{"formula": "wurtzite-phase Al0.67Sc0.33N(0001) layer between two aluminum (111) contacts held at the same potential", "case": "8 cation planes thick, ordered alloy with zigzag chains of the rarer cation, fcc Al strained to fit the film, abrupt single-domain model, with 1/3 N removed for each outermost cation at its top interface, at the top electrode", "xc": "PBEsol with a finer k-mesh on r²SCAN+rVV10 geometries", "remark": "the same calculation in r2SCAN+rVV10 missed its lab check; an electrode reconstructed; includes any change in the interface's bonding", "change in the electron barrier on polarization switching (pointing away from the electrode minus toward it) [eV]": 0.22}
{"formula": "short-circuited LaNiO3(001)/wurtzite AlN(0001)/LaNiO3(001) capacitor with NiO2-terminated electrodes", "case": "8 cation planes thick, cubic perovskite LaNiO3 strained to fit the film, single domain", "xc": "spin-polarized r²SCAN+rVV10 on geometries relaxed without spin", "remark": "the same calculation in r2SCAN+rVV10 missed its lab check; an electrode reconstructed; an interface reacted; sensitive to spin; includes any change in the interface's bonding", "change in the electron barrier on polarization switching (pointing away from the electrode minus toward it) [eV]": 0.15}
{"formula": "a shorted capacitor of polar (Pca21) Hf0.5Zr0.5O2 (111) between Ru(0001) electrodes", "case": "6 cation planes thick, ordered alloy, hcp Ru strained to fit the film, abrupt single-domain model, polarization counted from cubic fluorite, with W in place of all the outermost cations and 1 O added for each outermost cation at its top interface, at the bottom electrode", "xc": "RPBE on r²SCAN+rVV10 geometries", "remark": "the same calculation in r2SCAN+rVV10 missed its lab check; includes any change in the interface's bonding", "change in the electron barrier on polarization switching (pointing away from the electrode minus toward it) [eV]": -0.19}
{"formula": "IrAl(001)/BaTiO3(001)/IrAl(001) capacitor (P4mm film, Ir-terminated electrodes) under short-circuit boundary conditions", "case": "17 cation planes with TiO2 outermost, IrAl (structure type CsCl) strained to the film's in-plane cell, sharp-interface monodomain model", "xc": "TASK on r²SCAN+rVV10 geometries", "remark": "the same calculation in r2SCAN+rVV10 missed its lab check; the electrode is strained by up to 6.2%; carriers spilled into the film in r2SCAN+rVV10, so barriers and fields reflect a pinned band edge, not the interface; includes any change in the interface's bonding", "change in the electron barrier on polarization switching (pointing away from the electrode minus toward it) [eV]": 0.62}
{"formula": "wurtzite-phase AlN(0001) layer between two iridium (110) contacts held at the same potential", "case": "8-cation-layer film, fcc Ir electrodes strained to the film's lattice, monodomain, sharp interfaces", "xc": "r²SCAN+rVV10", "remark": "this method missed its lab check; includes any change in the interface's bonding", "change in the electron barrier on polarization switching (pointing away from the electrode minus toward it) [eV]": 0.54, "change in the electron barrier on polarization switching (pointing away from the electrode minus toward it, scaled to a thick film) [eV]": 0.55, "effective screening length [Å]": 0.018}
{"formula": "short-circuited IrAl(001)/Al0.67Sc0.33N(0001)/IrAl(001) capacitor with a wurtzite film and Ir-terminated electrodes", "case": "8 cation layers thick, ordered alloy with zigzag minority-cation chains, CsCl-type IrAl strained to match the film, abrupt interfaces, single domain", "xc": "PBEsol with a finer k-mesh on r²SCAN+rVV10 geometries", "remark": "the same calculation in r2SCAN+rVV10 missed its lab check; the electrode is strained by up to 5.7%; includes any change in the interface's bonding", "change in the electron barrier on polarization switching (pointing away from the electrode minus toward it) [eV]": 0.43}
{"formula": "shorted PbZr0.5Ti0.5O3-based FeCAP (P4mm phase, (001) orientation) with Ag(001) electrodes", "case": "17 cation planes thick, ending in PbO, ordered alloy, fcc Ag strained to fit the film, single domain", "xc": "LDA on r²SCAN+rVV10 geometries", "remark": "the same calculation in r2SCAN+rVV10 missed its lab check; an interface reacted; includes any change in the interface's bonding", "change in the electron barrier on polarization switching (pointing away from the electrode minus toward it) [eV]": 0.36}
{"formula": "slab of Pca2_1 HfO2(111) in contact on both sides with the V face of short-circuited VN(111) electrodes", "case": "6 cation layers, rock-salt VN strained to match the film, abrupt interfaces, single domain, polarization referenced to cubic fluorite", "xc": "LDA on r²SCAN+rVV10 geometries", "remark": "the same calculation in r2SCAN+rVV10 missed its lab check; the electrode is strained by up to 7.3%; an electrode reconstructed; includes any change in the interface's bonding", "change in the electron barrier on polarization switching (pointing away from the electrode minus toward it) [eV]": -0.13}
{"formula": "a shorted capacitor of tetragonal (P4mm) KNbO3 (001) between Ag(001) electrodes", "case": "17 cation planes thick, ending in KO, fcc Ag strained to fit the film, abrupt single-domain model", "xc": "TASK on r²SCAN+rVV10 geometries", "remark": "the same calculation in r2SCAN+rVV10 missed its lab check; sensitive to the k-mesh; carriers spilled into the film in r2SCAN+rVV10, so barriers and fields reflect a pinned band edge, not the interface; includes any change in the interface's bonding", "change in the electron barrier on polarization switching (pointing away from the electrode minus toward it) [eV]": 1.10}
{"formula": "shorted metal-ferroelectric-metal structure of Pca2_1 Hf0.5Zr0.5O2(001) with W(110) as top and bottom electrodes", "case": "8 cation planes thick, ordered alloy, bcc W strained to fit the film, abrupt single-domain model, polarization counted from cubic fluorite, with 1/6 O removed for each outermost cation at its top interface, at the bottom electrode", "xc": "r²SCAN+rVV10", "remark": "this method missed its lab check; includes any change in the interface's bonding", "change in the electron barrier on polarization switching (pointing away from the electrode minus toward it) [eV]": -0.29, "change in the electron barrier on polarization switching (pointing away from the electrode minus toward it, scaled to a thick film) [eV]": -0.27, "effective screening length [Å]": -0.022}
{"formula": "a shorted capacitor of tetragonal (P4mm) BaTiO3 (001) between IrO2-ended SrIrO3(001) electrodes", "case": "17 cation planes thick, ending in BaO, cubic perovskite SrIrO3 strained to fit the film, abrupt single-domain model", "xc": "LDA on r²SCAN+rVV10 geometries", "remark": "the same calculation in r2SCAN+rVV10 missed its lab check; a band edge is near the Fermi level in r2SCAN+rVV10, so carriers may spill into the film; includes any change in the interface's bonding", "change in the electron barrier on polarization switching (pointing away from the electrode minus toward it) [eV]": 0.69}
{"formula": "tetragonal (P4mm) BaTiO3(001) sandwiched between RuO2-terminated SrRuO3(001) electrodes under short-circuit conditions", "case": "17 cation planes thick, ending in BaO, cubic perovskite SrRuO3 strained to fit the film, abrupt single-domain model, with Ca in place of all the outermost cations at its top interface, at the bottom electrode", "xc": "r²SCAN+rVV10", "remark": "this method missed its lab check; sensitive to spin; a band edge is near the Fermi level in r2SCAN+rVV10, so carriers may spill into the film; includes any change in the interface's bonding", "change in the electron barrier on polarization switching (pointing away from the electrode minus toward it) [eV]": 0.81, "change in the electron barrier on polarization switching (pointing away from the electrode minus toward it, scaled to a thick film) [eV]": 1.28, "effective screening length [Å]": 0.165}
{"formula": "a shorted capacitor of polar (Pca21) Hf0.5Zr0.5O2 (001) between Mo(110) electrodes", "case": "8 cation planes thick, ordered alloy, bcc Mo strained to fit the film, abrupt single-domain model, polarization counted from cubic fluorite, with Y in place of all the outermost cations and 1/2 O removed for each outermost cation at its top interface, at the bottom electrode", "xc": "r²SCAN+rVV10", "remark": "this method missed its lab check; includes any change in the interface's bonding", "change in the electron barrier on polarization switching (pointing away from the electrode minus toward it) [eV]": 0.13, "change in the electron barrier on polarization switching (pointing away from the electrode minus toward it, scaled to a thick film) [eV]": 0.18, "effective screening length [Å]": 0.015}
{"formula": "(0001)-oriented wurtzite-type AlN between W-terminated WN(0001) electrodes at zero bias", "case": "8-cation-plane slab, WN in the NiAs structure epitaxially strained to the slab, atomically abrupt contacts, no domain walls", "xc": "TASK on r²SCAN+rVV10 geometries", "remark": "the same calculation in r2SCAN+rVV10 missed its lab check; includes any change in the interface's bonding", "change in the electron barrier on polarization switching (pointing away from the electrode minus toward it) [eV]": -0.76}
{"formula": "short-circuited TiC(001)/KNbO3(001)/TiC(001) heterostructure with KNbO3 in the tetragonal P4mm phase", "case": "16 cation planes thick, ending in NbO2 below and KO above, rock-salt TiC strained to fit the film, abrupt single-domain model, at the bottom electrode", "xc": "PBEsol with a finer k-mesh on r²SCAN+rVV10 geometries", "remark": "the same calculation in r2SCAN+rVV10 missed its lab check; the electrode is strained by up to 8.1%; sensitive to the k-mesh; carriers spilled into the film in r2SCAN+rVV10, so barriers and fields reflect a pinned band edge, not the interface; includes any change in the interface's bonding", "change in the electron barrier on polarization switching (pointing away from the electrode minus toward it) [eV]": 0.41}
{"formula": "a shorted capacitor of wurtzite AlN (0001) between Cu(001) electrodes", "case": "8 cation planes thick, fcc Cu strained to fit the film, abrupt single-domain model", "xc": "PBEsol with a finer k-mesh on r²SCAN+rVV10 geometries", "remark": "the same calculation in r2SCAN+rVV10 missed its lab check; the electrode is strained by up to 6.4%; includes any change in the interface's bonding", "change in the electron barrier on polarization switching (pointing away from the electrode minus toward it) [eV]": 0.80}